Calculated properties

With r2SCAN meta-GGA, we obtain for Ga₃N₅Y₂ (space group Imm2) a compression modulus of 147 GPa. Calculations on Co3Ag2Ru3 (space group P3m1) with DFT (PBEsol) (remark: not the ground state) yield a compression modulus of 214 GPa. Calculations on MgNa₂SnTe₄ (space group P2/m) with DFT (PBEsol) yield a compression modulus of 32 GPa. Calculations on MnPt₄Ti₂V (space group Cmmm) with SevenNet-l3i5 (machine-learned potential) yield a compression modulus of 181 GPa. Calculations on Br₆Li₂RbSb (space group R3̄) with PET-MAD-S 1.6 (machine-learned potential) yield a compression modulus of 14 GPa. Calculations on ZrSn2SiO8 (space group Cmm2) with DFT (PBEsol) yield a compression modulus of 216 GPa. With SevenNet-l3i5 (machine-learned potential), we obtain for Au₃Pt₂Sr (space group P6/mmm) a compression modulus of 123 GPa. With PET-OMAD-S (machine-learned potential), we obtain for Pd3MgIn2 (space group P-3m1) a compression modulus of 119 GPa.